Simulation summary

Within LDA, trigonal YLuAl2O6 (space group P-3m1) is found to have an average electron effective mass of 0.38 m_0.